Calculated properties

With HSE06 ΔSCF on r2SCAN+rVV10 geometries, we obtain for an O atom (in CoHO2; bonded to O and Co; accepting an H bond from O) of the adsorbed product of the step O-Co(C5H5)* + H2O2 → O-Co(OOH)* + CpH (earlier: CoCp2 binds at O-H and loses Cp as CpH) on (101) surface of α-cristobalite SiO2 with a single-silanol density of 4.9 nm⁻² (θ = 0.61 nm⁻²) (remark: not checked against measurements; the product may have lower forms) a core-level O 1s binding-energy shift (relative to O bonded to H and O in gaseous H2O2) of -3.05 eV. With r2SCAN+rVV10, we obtain for a gain peak (mostly the bend of OH bonded to Mo) in the infrared difference spectrum (after less before, reacting groups only, field normal to the surface, 20 cm-1 line width) of the step O-MoO2Cl* + H2O → O-MoO2(OH)* + HCl (earlier: MoO2Cl2 binds at O-H and loses Cl as HCl) on amorphous InGaZnO4 slab bearing 6.9 OH per square nanometer of surface (cell covering 1.2 square nanometres) (remark: such values missed their lab check in r2SCAN+rVV10; one small patch, and a learned potential made the glass; the product may have lower forms) a harmonic wavenumber of 1149 cm-1. Calculations on a W atom occupying a Hf lattice site adjacent to a Sn atom occupying a Hf lattice site in baddeleyite-type HfO2 (charge -1, spin 1/2, about C1 symmetry, nucleus: O with 3 Hf at 2.09 to 2.20 Å and 1 Sn at 2.39 Å, 4.11 Å from the atom with the most spin) with HSE (remark: this charge is never the stable one; may be spin-contaminated) yield a net p spin on the atom (in its PAW sphere) of -0.026 electrons. Calculations on amorphous indium gallium zinc oxide (In:Ga:Zn = 1:1:4 in atomic ratio) with interstitial chlorine (charge -1, as a chloride ion, with Cl bonded to Zn at 2.45 Å, Zn at 2.49 Å, Zn at 2.65 Å, Zn at 2.76 Å) with r²SCAN (remark: a learned potential made the glass) yield a highest harmonic wavenumber of the defect's atoms, with the host held of 208 cm-1 and a Bader charge of that Cl of -0.68 e. Calculations on Ge-Ge bond cleavage in Ge(GeH3)(OH)2-GeH3 (a cluster model of germanium) by HF2⁻ in aqueous solution (reactants plus 2 explicit H2O, etchant conc. 1 M, direct non-adduct route) with r2SCAN-D4/SMD//B3LYP-D4 (remark: this method missed its lab check; ωB97M-V's barriers for Ge and SiGe are far above those from measured etch rates) yield a Gibbs energy barrier at 25 °C (largest rise from the reactants or any minimum reached first) of 108.3 kJ/mol and a log10 of the Eyring rate per bond in s⁻¹ (25 °C, 1 mol/L of etchant) of -6.2. Calculations on an extra Ir atom in amorphous Si2N2O (charge +3, Fermi level at mid-gap, mean over cells' lowest sites) with HSE06 on r2SCAN geometries (remark: not checked against measurements; a learned potential made the glass; the guest binds to a flaw of the glass in some cells) yield a solution energy (against a free Ir atom) of 1.56 eV. With r2SCAN+rVV10//rev-vdW-DF2, we obtain for I elimination from adsorbed SiF3I to adsorbed SiF3 on Si-terminated ZrSi2(021) (lattice axes c < a < b) (remark: not checked against measurements) a reaction energy (each species adsorbed separately) of -1.99 eV. Calculations on gaseous Co(CO)(NO)(NMe3) (name: carbonyl(nitrosyl)(trimethylamine)cobalt) with ωB97M-V//ωB97X-D3(BJ) (remark: spin-contaminated) yield a Co 3d share of the extra electron's orbital in the relaxed anion of 94 % and a root-mean-square radius of the extra electron's orbital in the relaxed anion of 0.9 Å. With transition-state theory with Eckart tunneling on CCSD(T)//ωB97X-D3(BJ), we obtain for the gas-phase protolysis Sn(CH3)4 + HCOOH → Sn(HCOO)(CH3)3 + CH4 (remark: the same calculation in ωB97M-V missed its lab check on rates; its basis overbinds saddles with such heavy atoms, so the barrier is probably too low) a log10 of the rate constant in cm³ molecule⁻¹ s⁻¹ (100 °C, high-pressure limit) of -29.1, a log10 of the rate constant in cm³ molecule⁻¹ s⁻¹ (200 °C, high-pressure limit) of -26.0, a log10 of the rate constant in cm³ molecule⁻¹ s⁻¹ (300 °C, high-pressure limit) of -23.9 and a log10 of the rate constant in cm³ molecule⁻¹ s⁻¹ (400 °C, high-pressure limit) of -22.4. Calculations on an O atom (of a hydroxyl; neighbours In at 2.13 Å (which has 6 O), In at 2.16 Å (6 O); H at 0.985 Å; 0.98 Å from the defect) at interstitial H (charge +1; as a hydroxyl; nearest metals In at 2.5 Å, In at 2.6 Å, In at 2.7 Å, In at 2.7 Å and Ga at 3.2 Å) in amorphous In-Ga-O with In:Ga = 2:1 (broadened by 1 eV, energy scale aligned to the experimental peak of ZnO) with r2SCAN with a full core hole (remark: such values missed their lab check; a learned potential made the glass) yield an onset of the O K-edge absorption (where the cross-section reaches 0.25 Mb) of 533.05 eV, a centroid of the O K-edge absorption (over 528 to 548 eV) of 539.29 eV and a peak energy of the O K-edge absorption (the only peak) of 537.5 eV. With r2SCAN+rVV10, we obtain for a freestanding anatase-phase (I41/amd) TiO2 nanosheet with (101) faces and 6 cation layers (2×1 supercell, non-passivated, 1 La_Ti and 1 F_O in each 39 Å² cell, dopants placed in the interior (middle) layers) (remark: not checked against measurements) a mean effective coordination number of La of 5.7, a mean bond length of La of 2.289 Å, a mean Bader charge of La of 2.21 e, a mean number of cations bound to F of 2, a mean bond length of F of 2.210 Å and a mean Bader charge of F of -0.79 e. With PBEsol on HSE06 geometries, we obtain for a vacancy of O in ZrSiO4 (I41/amd) (charge +1, spin 1/2, about Cs symmetry) (remark: this charge is never the stable one) a net spin on all the O atoms of 0.35 electrons, a net spin on all the Si atoms of 0.49 electrons and a net spin on all the Zr atoms of 0.16 electrons. With LAK on r2SCAN geometries, we obtain for cubic BN (F-43m) with Se/(Se+N) = 6.25% (5.3×10²¹ cm⁻³) (neutral dopants arranged periodically, fixed undoped r2SCAN cell, without spin-orbit interaction) (remark: not checked against measurements) a shift on doping of the lowest level into which the conduction band edge splits of -1.041 eV, a spectral weight of the lowest level into which the conduction band edge splits of 31 %, a shift on doping of the second-lowest level into which the conduction band edge splits of -0.211 eV and a spectral weight of the second-lowest level into which the conduction band edge splits of 66 %. Calculations on the aqueous reaction H3PO4 + SiF3(OHf(OH)3) → SiF3(OP(O)(OH)2) + Hf(OH)4 (undissociated molecules at 1 mol/L in pure water, no explicit solvent) with PBE0-D3(BJ)/SMD//B3LYP-D4 (remark: checked against only a few measurements) yield a Gibbs energy of reaction at 25 °C of 52.3 kJ/mol. With TASK on r2SCAN geometries, we obtain for Re-doped In2O3 (Ia-3, 9.5×10²⁰ cm⁻³, 3.12% of In sites substituted) (periodic neutral impurity centers of point group -3, first coordination shell of 6 O, pristine r2SCAN lattice vectors, non-SOC calculation) (remark: not checked against measurements) a band velocity relative to the undoped band's (corrected for the array's band folding, at the Fermi surface) of 0.97, a spectral weight kept by the unfolded band (at the Fermi surface) of 97 %, a share of the band on Re (at the Fermi surface) of 1.8 % and a share of the band on the replaced atom before doping (at the Fermi surface) of 1.7 %. With HSE06 ΔSCF, we obtain for an O atom (bonded to 2 Si at 1.62 to 1.66 Å with an angle of 136°; 5.9 Å from the defect's centre; 0.2 Å into the amorphous SiO2 from the interface) at interstitial H (charge -1; 0.3 Å into the Si from the interface) in a stack of SiO2 on (110)-oriented Si (remark: atoms' shifts narrowly missed their lab check; one small model of the interface) a core-level O 1s binding-energy shift (relative to the mean line inside the amorphous SiO2 without the defect) of -1.32 eV. With r2SCAN+rVV10 on r2SCAN geometries, we obtain for one impact of a neutral 25 eV N atom on reconstructed clean β-Si3N4(0001) (0 K slab, normal-incidence trajectory whose line lies 1.78 Å from N 0.8 Å under the top and 0.46 Å from Si 1.9 Å under the top, taken at the projectile's force maximum) (remark: not checked against measurements; one trajectory, not a mean) a potential energy (relative to the slab at rest and the projectile far away) of 15.94 eV. Calculations on the reaction Rh(hfac)(CO)2(g) + 10 H2O(g) → Rh(s) + 7 CO2(g) + 15/2 H2(g) + 6 HF(g) (hfac: hexafluoroacetylacetonate) with r2SCAN+rVV10//rev-vdW-DF2 (remark: this method missed its lab check, putting depositions too far uphill) yield an electronic reaction energy of 0.86 eV, a reaction free energy with each gas at 1 bar (200 °C) of -6.24 eV, a reaction free energy with each gas at 1 bar (300 °C) of -7.39 eV and a reaction free energy with each gas at 1 bar (400 °C) of -8.56 eV. With r²SCAN, we obtain for an O atom (bonded to 2 In and 1 Ga; to 2 In and 2 Ga without the defect; 2.13 Å from the defect) at an O vacancy holding one H (charge +1; as H on metal; the missing O was bonded to 1 In, 1 Ga and 2 Zn; nearest metals Zn at 1.9 Å, Zn at 2.0 Å, Ga at 2.1 Å, In at 2.4 Å and In at 3.3 Å) in amorphous In-Ga-Zn-O (In:Ga:Zn = 2:3:1) (remark: such values missed their lab check; a learned potential made the glass; the sign means little, as η is near 1) a quadrupole coupling C_Q of ¹⁷O of -3.90 MHz and a field-gradient asymmetry η of 0.97. Calculations on a surface Si atom (bonded to 4 Ni and Si, and to Sn of the adsorbate; 0.1 Å above the adsorbate-free surface's top heavy atom) beside intact adsorbed Sn(NMe2)4 on clean (010) face of orthorhombic NiSi (Pnma, shortest axis b) (θ = 0.44 nm⁻²) with r2SCAN ΔSCF on r2SCAN+rVV10 geometries (remark: its lab check passed, but had no case like this; the thin slab distorts; the surface is metastable, as it has a lower form; at best metastable, as a reacted form is lower) yield a core-level Si 2p3/2 binding energy (from the Fermi level, calibrated to one measured line) of 98.99 eV, a core-level Si 2p3/2 binding-energy shift (relative to the substrate's own line) of -0.58 eV, an initial-state part of the Si 2p3/2 shift (relative to the substrate's own line) of -0.35 eV and a final-state (screening) part of the Si 2p3/2 shift (relative to the substrate's own line) of -0.23 eV. Calculations on gallium on the hafnium site near the interface of a-HfO2 on a-In3GaZn2O8 (within a-HfO2, 1.9 Å beyond interface 1, first shell of 8 O) with TASK (remark: one site in one model; includes a wider rearrangement of the stack; involves a charge at which the stack's own anions bond to each other; not converged with the cell's size; the same calculation in HSE06 missed its lab check) yield an effective correlation energy U (charge 0) of -0.56 eV. With r2SCAN+rVV10, we obtain for V_O+N near the a-Al2O3/SnO(001) interface (d_int = 1.1 Å (in a-Al2O3, from interface #1)) (remark: one site in one model; not checked against measurements) a binding energy (positive if bound) relative to a free N atom (Fermi level at the VBM of SnO) of 6.56 eV, a binding energy (positive if bound) relative to a free N atom (Fermi level at mid-gap of SnO) of 6.56 eV and a binding energy (positive if bound) relative to a free N atom (Fermi level at the CBM of SnO) of 6.56 eV. With PBE0-D3(BJ)/SMD//B3LYP-D4, we obtain for Si-O bond breaking by OH⁻(aq) in SiO2 modeled as a SiF3-OSiH3 cluster (no added explicit waters, c(etchant) = 1 mol dm⁻³, via an associative pathway) (remark: this method missed its lab check; the change with temperature is unreliable; with so few waters the barrier may be far off) a log10 of the Eyring rate per bond in s⁻¹ (80 °C, 1 mol/L of etchant) of -0.1. Calculations on the dissociation of adsorbed HfH(NH2)F into adsorbed HfH(NH2) and F on the Hf/N-terminated HfN(100) surface with RPBE//rev-vdW-DF2 (remark: this method puts whole depositions too far uphill) yield a reaction energy (each species adsorbed separately) of 0.17 eV. With HSE06 (relaxed in HSE06), we obtain for fluorine substituting for oxygen in amorphous gallium zinc oxide with Ga:Zn = 1:5 (oxygen position formerly bound to one gallium (1.81 Å) and two zinc atoms (1.86, 1.92 Å)) (remark: a learned potential made the glass; not checked against measurements; one site in one model) a Fermi level, counted upwards from the conduction band minimum, at which the ion takes two electrons and parts into a neutral O vacancy and a distant ion (charge +1) of 0.08 eV. With r2SCAN on HSE06 geometries, we obtain for a Sr atom occupying a Hf lattice site adjacent to a C atom occupying an O lattice site in ordered Hf0.5Zr0.5O2 (Pc, #7) (polar orthorhombic phase, Hf and Zr in alternate (001) planes, charge +1, spin 1/2, on the O site with 2 Hf and 2 Zr at a mean 2.19 Å, about C1 symmetry, nucleus: C with 2 O at 1.38 to 1.39 Å, 1 Zr at 2.28 Å and 2 Hf at 2.36 to 2.75 Å, part of the defect and with the most spin) (remark: this charge is never the stable one) a net spin on the atom (in its Voronoi cell) of 0.560 electrons. With GGA-PBEsol, we obtain for a Co monomer at a close-packed step on Mo(110) (remark: the same calculation in r2SCAN+rVV10 missed its lab check on barriers; functionals disagree on its spin) a hopping barrier on the upper terrace of 0.567 eV, a hopping barrier along the step's foot of 0.591 eV, a barrier for descending the step by a hop, from its upper edge of 1.098 eV, a Ehrlich-Schwoebel barrier by a hop (descent saddle less terrace saddle) of 0.779 eV, a barrier for descending the step by exchange, from its upper edge of 0.875 eV and a Ehrlich-Schwoebel barrier by exchange (descent saddle less terrace saddle) of 0.556 eV. With r2SCAN + T-matrix and Boltzmann transport, we obtain for a Si atom occupying a Zn lattice site in ZnSe (N_defect = 1e20 cm^-3, charge state +2, free-carrier scattering omitted) (remark: this method missed its lab check on dopants that give free carriers; the defect's scattering is probably a little low) a mean phonon-defect scattering rate (0.5 THz) of 0.029 ns⁻¹, a mean phonon-defect scattering rate (1 THz) of 0.57 ns⁻¹, a mean phonon-defect scattering rate (1.5 THz) of 8.5 ns⁻¹, a mean phonon-defect scattering rate (2 THz) of 67 ns⁻¹ and a mean phonon-defect scattering rate (3 THz) of 79 ns⁻¹. Calculations on a ferroelectric Pca2_1 Hf0.5Zr0.5O2(111) film sandwiched between Ru(0001) electrodes under short-circuit conditions (6 cation planes thick, ordered alloy, hcp Ru strained to fit the film, abrupt single-domain model, polarization counted from cubic fluorite, with W in place of the metal of the electrode's first plane at its top interface) with RPBE on r2SCAN+rVV10 geometries (remark: not checked against measurements; such voltages were far off in lab checks, mostly with the wrong sign) yield a built-in voltage (top electron barrier minus bottom, at zero displacement field) of -0.45 V. Calculations on an O atom (bonded to 1 In and 2 Ga; 3.90 Å from the defect) at interstitial H (charge -1; as H on metal; nearest metals Zn at 1.6 Å, Ga at 1.8 Å, Ga at 2.4 Å, Ga at 2.8 Å and Ga at 2.9 Å) in amorphous In-Ga-Zn-O (In:Ga:Zn = 1:4:1) with r²SCAN (remark: such values missed their lab check; a learned potential made the glass; usually not the lowest form at this charge; includes a lasting rearrangement of the glass) yield a quadrupole coupling C_Q of ¹⁷O of 4.55 MHz and a field-gradient asymmetry η of 0.23. With RPBE on r2SCAN geometries, we obtain for Ag diffusion via vacancies in cubic RhAl (Pm-3m, #221) (Al sublattice, paired with V_Al, rich limits at the elemental references or the onset of spontaneous vacancy formation, other compounds not considered) (remark: the same calculation in r2SCAN missed its lab check; diffusion in real samples may be far faster) an activation energy of diffusion with equilibrium vacancies (Rh-rich) of 2.40 eV and an activation energy of diffusion with equilibrium vacancies (Al-rich) of 3.98 eV. Calculations on an O atom (bonded to 3 Ga; 2.60 Å from the defect) at an O vacancy (charge +2; the missing O was bonded to 3 Ga; nearest metals Ga at 1.7 Å, Ga at 2.0 Å, Ga at 2.8 Å, Ga at 3.3 Å and Ga at 3.3 Å) in Ga2O3 in the amorphous state with LAK on r2SCAN geometries (remark: such values missed their lab check; a learned potential made the glass; includes a lasting rearrangement of the glass) yield a quadrupole coupling C_Q of ¹⁷O of 5.29 MHz.